With DFT (r2SCAN), we obtain for monoclinic zinc tungsten oxide (ZnWO4) (P2/c) a mass density of 7.91 g/cm^3, an energy relative to competing phases of -54 meV/atom and an E_coh of 5.61 eV atom⁻¹. Experiment gives ZnWO4 (P2/c) a density of 7.872 g/cm³ (sanmartinite (wolframite type), 298 K, X-ray density, X-ray diffraction).
Calculations on Pb3ZnTi3Ge2O14 (P321) with DFT (r2SCAN) yield a mass density of 6.29 g/cm^3, an energy relative to competing phases of 55 meV/atom and an E_coh of 5.34 eV atom⁻¹.
With DFT (PBEsol), we obtain for tetragonal Au2 Pd1 Sc1 (P4/mmm) a mass density of 13.47 g/cm^3 and an electronic DOS g(E_F) of 0.68 per eV per atom.
Calculations on trigonal Be2 Cs1 Na1 P2 (P-3m1) with BEEF-vdW yield a mass density of 3.14 g/cm^3.
With DFT (r2SCAN), we obtain for tetragonal Rh2 Si2 Y1 (I4/mmm) a mass density of 7.18 g/cm^3, an energy relative to competing phases of -103 meV/atom, an E_coh of 6.06 eV atom⁻¹ and an electronic DOS g(E_F) of 0.45 per eV per atom.
Calculations on tetragonal B4 Er1 Ir4 (P4_2/nmc) with DFT (r2SCAN) yield a mass density of 15.26 g/cm^3, an energy relative to competing phases of 56 meV/atom and an electronic DOS g(E_F) of 0.37 per eV per atom.
Calculations on monoclinic Al1 I4 Lu1 (P2/c) with DFT (r2SCAN) yield a mass density of 4.61 g/cm^3, an energy relative to competing phases of 220 meV/atom and an E_coh of 3.15 eV atom⁻¹.
Calculations on NaNO2 (Imm2) with DFT (r2SCAN) yield a mass density of 2.21 g/cm^3, an energy relative to competing phases of 29 meV/atom and an E_coh of 3.82 eV atom⁻¹. Experiment gives it a density of 2.1 g/cm³ (300 K).
Calculations on cubic Al1 Cu2 Sc1 (Fm-3m) with r2SCAN+rVV10 yield a mass density of 5.71 g/cm^3, an energy relative to competing phases of -19 meV/atom, an E_coh of 4.49 eV atom⁻¹ and an electronic DOS g(E_F) of 0.36 per eV per atom.
With r2SCAN+rVV10, we obtain for hexagonal As4 I1 O6 Rb1 (P6/mmm) a mass density of 4.53 g/cm^3, an energy relative to competing phases of -47 meV/atom and an E_coh of 4.05 eV atom⁻¹.
With r2SCAN+rVV10, we obtain for orthorhombic strontium hydroxide iodide (Sr(OH)I) (Pnma) a mass density of 4.43 g/cm^3, an energy relative to competing phases of -77 meV/atom and an E_coh of 4.21 eV atom⁻¹.
With DFT (r2SCAN), we obtain for MgIrGa3 (Pm-3m) a mass density of 8.87 g/cm^3, an energy relative to competing phases of 93 meV/atom, an E_coh of 3.81 eV atom⁻¹ and an electronic DOS g(E_F) of 0.25 per eV per atom.